1. RbTlI2O6 (No. 6): r²SCAN+rVV10 volume per atom 17.9 A^3/atom
2. gamma-titanium aluminide (No. 123), under +1.2% shear between [001] and [110]: HSE06 (remark: without LO-TO splitting) highest Γ-point phonon frequency 301 1/cm